Calculated properties

| formula | case | method | remark | charge state with the lowest formation energy at every Fermi level in the Si0.5Ge0.5 gap [e] |
|---|---|---|---|---|
| O interstitial near the interface of SiO2 and Si0.5Ge0.5(001) strained to Si | 1.0 Å into the Si0.5Ge0.5 from interface 2, bonded to 2 Si at charge 0 | HISS | one site in one model; shallow levels aren't counted | 0.00 |